{"formula": "MoSi7C8", "sg": "R3m", "case": "at 6 gigapascals", "xc": "DFT (PBE)", "calculated electronic band gap [eV]": 0.00}
{"formula": "In2Al5Sb7", "sg": "I-4m2", "xc": "SevenNet-l3i5 (machine-learned potential)", "formation energy [eV per atom]": -0.15}